Calculations on the (331) surface of fluorite-type ScH2 (Fm-3m) with r²SCAN+rVV10 yield a work function of 2.47 eV.
Calculations on HfI₆Li₂ (R3̄) with r²SCAN+rVV10 yield a magnetic moment of 0.00 μB/atom.